DFT results

We ran rVV10 on Na2Ti2As2O (I4/mmm) and found that its spin moment at the Ti site is 0.14 Bohr magnetons.
We ran B3LYP on tetragonal TiRh and found that its spin moment at the Ti site is 0.25 Bohr magnetons.
We ran HSE06+D3 on trigonal TiBr2 (P-3m1, no. 164) and found that its spin moment at the Ti site is 1.56 Bohr magnetons.
When C14 Laves phase TiCr2 is calculated with r2SCAN+D4, the spin moment at the Ti site is 0.00 Bohr magnetons and the spin moment at the Cr site is 0.00 Bohr magnetons.
When hexagonal Ti2Ga (P63/mmc, no. 194) is calculated with LDA, the spin moment at the Ti site is 0.00 Bohr magnetons.
When corundum-type Ti2O3 is calculated with r2SCAN+D4, the spin moment at the Ti site is 0.00 Bohr magnetons.
When α-TiPt is calculated with optB86b-vdW, the spin moment at the Ti site is 0.00 Bohr magnetons.
When Magnéli phase Ti4O7 is calculated with PBE, the spin moment at the Ti site is 0.29 Bohr magnetons.
When rhombohedral TiF3 is calculated with r2SCAN+D4, the spin moment at the Ti site is 0.72 Bohr magnetons.
We ran r2SCAN0 on TiMn2 (P63/mmc) and found that its spin moment at the Ti site is 1.29 Bohr magnetons and its spin moment at the Mn site is 4.27 Bohr magnetons.
When B2 TiNi is calculated with PBEsol, the spin moment at the Ti site is 0.00 Bohr magnetons and the spin moment at the Ni site is 0.00 Bohr magnetons.
We ran r2SCAN on β-Ti3Au and found that its spin moment at the Ti site is 0.00 Bohr magnetons.
When CdI2-type TiCl2 is calculated with r2SCAN, the spin moment at the Ti site is 1.43 Bohr magnetons.
We ran r2SCAN+D3 on TiFe (Pm-3m) and found that its spin moment at the Ti site is 0.00 Bohr magnetons and its spin moment at the Fe site is 0.00 Bohr magnetons.
When cubic TiNiSb (F-43m, no. 216) is calculated with rVV10, the spin moment at the Ti site is 0.00 Bohr magnetons.